With optB88-vdW, we obtain for BaAg₂TiF₈ (P2/m, no. 10) (4 GPa) an average volume per atom of 15 Å^3/atom.

Calculations on Nb₅Cr (Cmmm, no. 65) (biaxially strained by -3.6% in the (010) plane) with r²SCAN-L (remark: doubtful: the average over energy may be far from the value at the Fermi level itself, and can even change the other way) yield a density of states N(E) averaged over approximately EF ± 0.2 eV of 1.264 states/eV per atom.

With DFT-r2SCAN, we obtain for GaAlNAs (P3m1, no. 156) a density of states N(E) averaged over approximately EF ± 0.2 eV of 0.114 states/eV per atom, a free-carrier plasma energy averaged over all directions of 2.243 eV, an in-plane Drude plasma frequency of 2.433 eV, a Drude ħω_p (c-axis component) of 1.803 eV, a ρ0λ averaged over transport directions of 52.06 10⁻¹⁶ Ω m² and a ρλ figure of merit for basal-plane transport of 41.53 10⁻¹⁶ Ω m².

With DFT-PBEsol, we obtain for Ca₄PBiBrCl (P2/m, no. 10) a ΔEf of -1.5 eV per atom.

With DFT-r2SCAN, we obtain for WSi (Amm2, no. 38) a computed band gap of 0.0 eV.

Calculations on CdGa₂HfO₆ (P3̄m1, no. 164) with SevenNet-l3i5+D3(BJ) (machine-learned potential) yield a bulk modulus of 165 GPa.

With AM05, we obtain for Ca₂RhPdGa (Imm2, no. 44) (remark: doubtful: it includes the strain energy of another functional's geometry) a ΔEf of -0.6 eV per atom.

Calculations on AgAuZnGeTe₄ (I4̄, no. 82) with r²SCAN+D3(BJ) (remark: doubtful: it includes the strain energy of another functional's geometry) yield a ΔEf of -0.2 eV per atom.

With PET-OMAD-S+D3(BJ) (machine-learned potential), we obtain for Al₂B₃N₅ (Imm2, no. 44) (biaxially strained by -1% in the (001) plane) a directionally averaged lattice thermal conductivity κL at 300 K of 121.7 W/(m·K) and a Tr(κL)/3 at 300 K with zero isotopic mass variance of 126.3 W/(m·K).

With r²SCAN+rVV10, we obtain for ZrNbMo (P3m1, no. 156) an average volume per atom of 19 Å^3/atom.

Calculations on ordered Mg₀.₂Cd₀.₈O (I4̄, no. 82) (under uniaxial strain of -0.75% in the [001] direction) with DFT-r2SCAN yield a computed lowest direct band-gap energy E_dir of 0.691 eV.

With SevenNet-0 (machine-learned potential), we obtain for Zr₂Mo₃Al (R3̄m, no. 166) an average volume per atom of 18 Å^3/atom.

With DFT-PBEsol, we obtain for Ti₂GaN (R3m, no. 160) a min. optical phonon freq. at Γ (imag. as negative) of 121.7 cm⁻¹.

Calculations on Cs₂Cd₂F₄BrCl (I4mm, no. 107) with PBEsol+D3(BJ) (remark: doubtful: it includes the strain energy of another functional's geometry) yield a ΔEf of -2.1 eV per atom.

With WC, we obtain for B₃N₂As (P3m1, no. 156) (8 GPa) a density of states N(E) averaged over approximately EF ± 0.2 eV of 0.085 states/eV per atom.

Calculations on ZrSiC2 (Pmn21) with DFT-r2SCAN yield a density of states N(E) averaged over approximately EF ± 0.2 eV of 0.168 states/eV per atom.